1. WIrTiAl in F4̄3m: MACE-MPA-0 (machine-learned potential) frequency of the lowest Γ-point optical mode (negative values denote imaginary frequencies) 87.29 cm⁻¹
2. Sr₂TeI₂ in P3̄m1, (0001) plane strained biaxially by +1%: B1WC calculated VBM–CBM gap 3.65 eV
3. TaPt in P4/nmm: r2SCAN resistivity ρ at 300 K 14.3 μΩ-cm
4. Pb₃Si₂ in R3̄m: LDA cell volume per atom 29.4 A^3/atom
5. Mn2GeS4 in I-42m: SevenNet-l3i5 (machine-learned potential) (remark: doubtful: it relaxed to a cell whose proportions differ from the given one's by over 8%) bulk elastic modulus 41 GPa
6. Zr₂GeN in P6₃/mmc: PBEsol frequency of the lowest Γ-point optical mode (negative values denote imaginary frequencies) 82.75 cm⁻¹, phonon-limited basal-plane resistivity at room temperature 15.79 μΩ-cm, c-axis resistivity due to electron-phonon scattering at room temperature 35.68 μΩ-cm, EPC constant λ 0.527, electron mean free path (EMFP) at room temperature 5.931 nm
7. MnIrCoSi in F4̄3m, under 12 GPa: r2SCAN cell volume per atom 11.8 A^3/atom
8. Bi₂OS₂ in P4/nmm: HSE06+D3 cell volume per atom 21.5 A^3/atom
9. BaPdAlSi₂ in I4mm: HSE06 calculated VBM–CBM gap 0.00 eV
10. TaHf₂W₃ in P4/mmm: PET-OMat-S (machine-learned potential) bulk elastic modulus 180 GPa
11. SrNi₂Si₂N in Fmmm: r2SCAN unit-cell edge length a 5.423 Å, lattice parameter b 5.425 Å, lattice constant c 11.80 Å, density 5.267 g/cm^3, mean nearest-neighbor separation 2.074 Å, mean nearest-neighbour (NN) distance of nickel for a coordination number of 4 2.273 Å
12. LiSrN in P42/mmc: PBEsol cell volume per atom 17.7 A^3/atom
13. Pd₃Ir₃GeSi₂ in P6̄, using the Pd₃Ni₃GeSi₂ cell parameters: r2SCAN near-Fermi-level density of states (DOS, window half-width ≈ 0.2 eV) 0.552 states/eV per atom
14. SrAg₂SnSi in I4mm, using the SrMg₂SnSi cell parameters: LDA calculated VBM–CBM gap 0.00 eV
15. Hg2SnGeAs4 in I-4: PET-MAD-S 1.6 (machine-learned potential) bulk elastic modulus 59 GPa
16. ScSn in Cmcm: HSE06 frequency of the lowest Γ-point optical mode (negative values denote imaginary frequencies) 70.49 cm⁻¹
17. bismuth selenide chloride in R3m: PET-OMAD-S+D3(BJ) (machine-learned potential) cell volume per atom 27.7 A^3/atom
18. AlBNP in Pmc2₁, (100) plane strained biaxially by +3%: PBEsol (remark: without LO-TO splitting) highest-frequency Γ mode without LO–TO splitting 835 cm⁻¹
19. calcium pyroniobate in Cmc2₁: r2SCAN harmonic mean of the directional hole effective masses 1.897 mₑ
20. La₃GaO in P4/mmm: MACE-MPA-0 (machine-learned potential) (remark: doubtful: it relaxed to a cell whose proportions differ from the given one's by over 8%; without LO-TO splitting) highest-frequency Γ mode without LO–TO splitting 254 cm⁻¹
21. Na₂MnSnI₆ in R3: B1WC cell volume per atom 36.1 A^3/atom
22. ScTiGe in P4/nmm: PBEsol cell volume per atom 18.0 A^3/atom
23. AgCu2AsTe4 in I-42m, -1.6% biaxial strain in the (001) plane: HSE06 cell volume per atom 27.9 A^3/atom
24. ordered Sr₀.₅Ca₀.₅S₀.₅Se₀.₅ in R3m: RPA@r²SCAN E_f -2.42 eV per atom